Crystal, Space group, System, Method, Result
cubic Ba₂BiTaO₆, -, +3% uniaxial strain along [111], PBEsol, unit-cell parameter a 8.592 Å; D_calc 7.974 g/cm^3; nearest-neighbor distance averaged over all atoms 2.209 Å; d_min(O–first shell) 1.984 Å; maximum first-shell bond length around oxygen 1.984 Å; average transverse strain -1.153 %
Cu₂GaAlO₄, P-3m1, +1% uniaxial strain along [11-20], PBEsol, unit-cell parameter a 2.913 Å; unit cell dimension c 11.35 Å; D_calc 5.692 g/cm^3; nearest-neighbor distance averaged over all atoms 1.873 Å; d_min(O–first shell) 1.847 Å; maximum first-shell bond length around oxygen 1.981 Å
Pt₃Ni₅Ge₃Si₅, Pm, +0.5% biaxial strain in the (001) plane, PBEsol, unit-cell parameter a 5.362 Å; unit-cell edge length b 3.495 Å; unit cell dimension c 11.60 Å; D_calc 9.447 g/cm^3; nearest-neighbor distance averaged over all atoms 2.344 Å; d_min(Ni–first shell) 2.240 Å
VNbS₄, Cmmm, +1% biaxial strain in the (001) plane, PBE, unit-cell parameter a 8.388 Å; unit-cell edge length b 8.464 Å; unit cell dimension c 3.293 Å; D_calc 3.866 g/cm^3; nearest-neighbor distance averaged over all atoms 2.380 Å; d_min(Nb–first shell) 2.422 Å
Sc₉V₄Fe, P6₃/mmc, -, PBE, unit-cell parameter a 8.562 Å; unit cell dimension c 8.905 Å
Cu2Mn2PAs, P4mm, -, PBEsol, unit-cell parameter a 3.487 Å; unit cell dimension c 6.235 Å; D_calc 7.512 g/cm^3; nearest-neighbor distance averaged over all atoms 2.319 Å
Mn₂CoNi, Pmmm, -, PBE, unit-cell parameter a 2.509 Å; unit-cell edge length b 3.555 Å; unit cell dimension c 5.024 Å; D_calc 8.430 g/cm^3; nearest-neighbor distance averaged over all atoms 2.490 Å; d_min(Ni–first shell) 2.509 Å
HfZr₅Au₂Ag, Fmm2, +4.5% biaxial strain in the (001) plane, r2SCAN, unit-cell parameter a 4.839 Å; unit-cell edge length b 14.49 Å; unit cell dimension c 11.06 Å; D_calc 9.733 g/cm^3; nearest-neighbor distance averaged over all atoms 2.956 Å; d_min(Ag–first shell) 2.972 Å